Computed values

Within RPBE, the (001) surface of Y3Pd3Ga8 (space group Immm) is found to have a RPBE E_ads(H₂, molecular) of -0.08 eV.

Within RPBE, the (011) surface of Co4Ge3As (space group Pm) is found to have a RPBE E_ads(H₂, molecular) of -0.12 eV.